Simulation summary

Ru(C5H5)2 adsorbed on the clean Mo(110) surface (coverage 0.89 per nm², intact) was studied in vdW-DF2 (remark: partly dissociated, with a bond stretched by over 18%), where its shortest bond from adsorbate Ru to surface Mo equals 2.45 Å.

Ru(EtCp)2 adsorbed on bare β-Mo2N(001) (coverage 0.69 per nm², intact) was studied in rev-vdW-DF2 (remark: partly dissociated, with a bond stretched by over 18%; the surface is metastable, as it has a lower form), where its shortest bond from adsorbate Ru to surface Mo equals 2.67 Å.